Simulation summary

* clean m-HfO2(-111), surface O atom (bonded to 2 Hf, and to Si of the adsorbate; 0.1 Å above the adsorbate-free surface's top heavy atom) beside intact adsorbed Si2Cl6, coverage 0.76 per nm²: PBEsol ΔSCF on r2SCAN+rVV10 geometries (remark: its lab check passed, but had no case like this; at best metastable, as a reacted form is lower) core-level O 1s binding energy (from the vacuum level of the adsorbate-free surface, calibrated to one measured line) 536.33 eV, core-level O 1s binding-energy shift (relative to the substrate's own line) 0.68 eV